Within DFT (r2SCAN), ordered In0.25Ga0.375Al0.375N in Pm, no. 6 (biaxially strained by -2% in the (001) plane) is found to have a reciprocal of the direction-averaged inverse hole effective mass of 0.668 m0, a strain energy of 12.40 meV atom⁻¹ and an average of the two in-plane principal stresses (tension taken as positive) of -8.303 GPa.